Calculated properties

DFT (r2SCAN) gives ordered GaP$_{0.4}$As$_{0.6}$ (space group Imm2) a formation energy per atom of -0.48 eV per atom.
rev-vdW-DF2 gives ordered PbS$_{0.25}$Se$_{0.25}$Te$_{0.5}$ (space group C2/m) (uniaxial [100] strain of -1.5%) a calculated E$_g$ of 0.56 eV.
rVV10 predicts that ordered Ge$_{1.5}$Si$_{0.5}$C (space group P3m1) (P = 3 GPa) has a cell volume per atom of 15.4 Å^3/atom.
DFT (PBEsol) predicts that NbTi3Si8 (space group Pmm2) (-2% uniaxial strain along [100]) has a first-shell Si bond distance (max.) of 3.126 angstrom and a mean ε$_{trans}$ of 0.585 %.
DFT (PBE) gives VFe$_5$Sn$_2$Ge$_2$ (space group Cm) an avg. NN distance at the V site (11 neighbors) of 2.623 angstrom.
DFT (PBE) gives novgorodovaite (CaCH$_2$O$_3$Cl) (biaxially strained by -2% in the (001) plane) a ΔE vs. the undeformed cell of 4.378 meV per atom and a mean in-plane stress (negative in compression) of -2.650 GPa.
PBE+D3(BJ) predicts that In4Te2SeS (space group P3m1) (P3m1 order with 12% unlike pairs) has an E$_{rel}$ (reference: P3m1 ordering, 25% unlike pairs) of -0.484 meV per atom.
DFT (PBE) gives a sheet of MoS2 (+3.6% biaxial strain in its plane) a lowest optical-branch frequency at the BZ center (negative for an imaginary mode) of 264.1 cm^-1.
DFT (PBEsol) predicts that Mg3FeF8 (space group Cmmm) (remark: without LO-TO splitting) has a highest phonon wavenumber at q = 0 (without LO–TO splitting) of 504 cm^-1.
PBE+D3(BJ) predicts that W3ReS2Se6 (space group P3m1) has a formation energy per atom of -0.54 eV per atom.
vdW-DF2 predicts that Ti4ZnGeC2 (space group P-6m2) has a density of states N(E) averaged over approximately E$_F$ ± 0.2 eV of 0.534 states/eV per atom.
DFT (r2SCAN) predicts that Nb3MoRu4 (space group Pmmm) (at 5 GPa) has a first-shell Mo bond distance (max.) of 2.984 angstrom and a relative volume variation of -1.952 %.